Calculated properties

| Compound | Symmetry | Case | Functional | Theoretical band gap [eV] |
|---|---|---|---|---|
| Si5GeC4 | Imm2 | -2% uniaxial strain along [100] | PBEsol | 0.00 |